Computed values

[B3LYP-D4/C-PCM with no outer waters] aqueous [Ru(C2H7NO)(H2O)4]²⁺, octahedral, singlet, ligand bound by 1 alcohol OH and 1 amine N, protonated at coordinated alcohol O; ligand, in any protonation state: ethanolamine: bond distance between the ruthenium centre and the ligand's amine N atom = 2.092 Å, bond length from Ru to the ligand's alcohol OH = 2.130 Å, distance from Ru to the nearest coordinated water oxygen = 2.140 Å, maximum Ru–O(water) bond length = 2.190 Å